Q: What does LDA give for Ag on the Rh site (Ag(Rh)) in tetragonal V3RhAu [I4mm] (1 in every 5 substituted) (remark: doubtful: it includes the strain energy of another functional's geometry)?
A: The substitutional energy is 1.11 eV.

Task: estimate the HSE06 result for orthorhombic Ta2RuCo5 [Cmmm].
Answer: volume per atom 12.1 A^3/atom

Task: estimate the OFR2 result for triclinic Nb3Se5 [P1].
Answer: calculated HOMO-LUMO gap 0.000 eV

Task: estimate the HSE06 result for a neutral missing Hf atom (V(Hf)) (site 2 of 4) in monoclinic Hf4TaC3N2 [Cm] (relative to the pure elements, supercell of 30 atoms) (remark: doubtful: it includes the strain energy of another functional's geometry).
Answer: defect formation enthalpy ΔHf 5.56 eV

Task: estimate the optPBE-vdW result for Hf8AlGaGe2B4 [Imm2] (remark: doubtful: it includes the strain energy of another functional's geometry).
Answer: energy relative to the composition-weighted average of Hf4GaGeB2 and Hf4AlGeB2 in their P-6m2 forms 2.099 meV/atom

Q: What does PBEsol give for a neutral missing Cu atom (V(Cu)) in trigonal CuRhF6 [P-31c] (supercell of 48 atoms)?
A: The total spin moment per cell is 13 μ_B and the largest local spin magnetic moment μ_spin is 0.760 μ_B.

Task: estimate the PBEsol result for the (110) facet of tetragonal Ru2Rh2NiAl5 [P4mm] (6.3 Å thick).
Answer: electronic density of states near the Fermi level (within about 0.2 eV) 0.601 states/eV per atom

Task: estimate the PET-OMat-S (machine-learned potential) result for the (10-10) facet of rhombohedral BaPt3 [R-3m] (6.6 Å thick).
Answer: surface energy 1.31 J m-2

Q: What does HSE06 give for the (001) facet of monoclinic RuPS [P21/c] (5.4 Å thick)?
A: The calculated min. direct gap is 0.711 eV.

Task: estimate the SOGGA result for rhombohedral NaAl11N12 [R3] (distant dopant pair) (remark: doubtful: it includes the strain energy of another functional's geometry).
Answer: E(pair) − E(isolated defects) -0.666 eV

Q: What does r²SCAN give for Ni on the Au site (Ni(Au)) (next to 6 Au and 6 Pd) in trigonal Pd2Au7 [P-31m] (1 in every 21 substituted)?
A: The electronic density of states near the Fermi level (within about 0.4 eV) is 0.465 states/eV per atom.

Task: estimate the PBEsol result for Mn on the Si site (Mn(Si)) in CsCl-type ruthenium monosilicide [Pm-3m] (1 in every 16 substituted).
Answer: electronic density of states near the Fermi level (within about 0.4 eV) 0.203 states/eV per atom, spin polarization near EF 25.66 %, total spin moment per cell 3.708 μ_B and largest local spin magnetic moment μ_spin 3.280 μ_B

Q: What does r²SCAN give for Cd on the Ca site (Cd(Ca)) (12-fold site) in trigonal Ca3Pd9B2Ge [P-3] (1 in every 9 substituted)?
A: The unit cell dimension a is 5.795 Å, the unit-cell edge length c is 8.726 Å, the average nearest-neighbor distance at the 12-coordinate dopant site is 2.882 Å and the relative variation of the volume per atom is -0.561 %.

Q: What does PBEsol give for the (001) surface of Ru2CuAl3 [Pmma] (12.6 Å film)?
A: The electronic density of states near the Fermi level (within about 0.2 eV) is 0.642 states/eV per atom.

Task: estimate the r²SCAN+SOC result for neutral He in an interstitial position (He(i)) in orthorhombic Ti6NbBi [Amm2] (relative to the pure elements, supercell of 32 atoms) (remark: doubtful: it includes the strain energy of another functional's geometry).
Answer: defect formation enthalpy ΔHf 2.36 eV

Q: What does PBEsol give for the (10-10) facet of trigonal PdF3 (palladium(II,IV) fluoride) [P321] (10.9 Å thick)?
A: The calculated bandgap is 0.00 eV.

Task: estimate the PBEsol result for the neutral In self-interstitial (In(i)) in monoclinic RbAgInCl6 [C2] (supercell of 27 atoms).
Answer: electronic density of states near the Fermi level (within about 0.4 eV) 0.000 states/eV per atom

Task: estimate the PBEsol result for tetragonal NaCdPS4 [I-4].
Answer: lowest zone-centre optic mode frequency (negative when imaginary) 28.06 1/cm, mean clamped-ion dielectric constant 4.344, polarization-averaged long-wavelength refractive index 2.084 and birefringence (ne − no) -0.007

Q: What does PBEsol give for the (100) facet of tetragonal CoGaGe [P4/nmm] (9.8 Å thick)?
A: The surface energy is 1.27 J m-2.

Q: What does PBEsol give for the (001) surface of Fe2Pd5 [C2/c] (10.5 Å film)?
A: The magnetic moment per atom is 1.14 μB per atom.

Task: estimate the r²SCAN result for Hf substituting for Zr (next to 3 Si and 4 Zn) in Zr2ZnSi [C2] (1 in 14).
Answer: substitutional energy 0.19 eV

Q: What does HLE17 give for a sheet of InGaTe2 [P3m1] (1 layer)?
A: The calculated min. direct gap is 1.615 eV.

Q: What does HSE06 give for cubic Cs2KRhCl6 [Fm-3m]?
A: The unit cell dimension a is 10.72 Å, the ρ is 3.343 g/cm³, the mean NN distance is 2.705 Å and the shortest interatomic distance is 2.346 Å.

Q: What does HSE06 give for the (100) surface of Ho2SbO2 [I4/mmm] (3.8 Å film) (remark: doubtful: this k-mesh is coarse for a metal)?
A: The work function is 4.71 eV.